{"compound": "AuTaS3", "space_group": "Cmcm", "system": "at 12 GPa", "method": "r²SCAN", "DOS within ~0.2 eV of EF [states/eV per atom]": 0.046}
{"compound": "Ca8Zn6CdSn", "space_group": "Cmmm", "method": "vdW-DF2", "DOS within ~0.4 eV of EF [states/eV per atom]": 0.588}
{"compound": "BeCu2ZrS4", "space_group": "C2", "method": "PBEsol", "E − E(I-42m ordering) [meV/atom]": -2.232}
{"compound": "Hf2TiSi2", "space_group": "C2/m", "method": "r²SCAN", "⟨d⟩ from the Ti site to its 4 NNs [angstrom]": 2.501}
{"compound": "VAg8", "space_group": "I4/mmm", "method": "PET-OMat-S (machine-learned potential)", "formation enthalpy [eV atom⁻¹]": 0.14}
{"compound": "WInO4", "space_group": "P-3m1", "system": "under biaxial strain of -2% in the (10-10) plane", "method": "HSE06", "calculated minimum direct band gap [eV]": 4.916, "strain energy per atom [meV/atom]": 3.075, "avg. in-plane stress (+ = tension) [GPa]": -1.095}
{"compound": "Pt2Pd3Cu", "space_group": "P4/mmm", "method": "EAM (force field)", "min. optical phonon freq. at Γ (imag. as negative) [cm-1]": 59.83}
{"compound": "TiNbC", "space_group": "P-3m1", "system": "P-3m1 atomic arrangement with 25% mixed pairs", "method": "HISS", "remark": "doubtful: it includes the strain energy of another functional's geometry", "E_rel (reference: P-3m1 ordering, 12% unlike pairs) [meV/atom]": 23.15}